Task: estimate the r²SCAN result for lead at the titanium position (Pb(Ti)) in cubic titanium trialuminide (1 in 8).
Answer: lattice constant a 4.004 Å, mean distance from the doped site to its 12 nearest neighbours 2.915 Å and change in volume per atom 3.696 %

Q: What does HISS give for a RaAg₂SnSe₄(010) slab (No. 23) (11.3 Å film)?
A: The theoretical smallest direct gap is 2.346 eV.